Computed values

According to GGA-PBEsol, Mo$_{2}$TiSiC$_{4}$ in P3m1, #156 has a bulk modulus K of 212 GPa.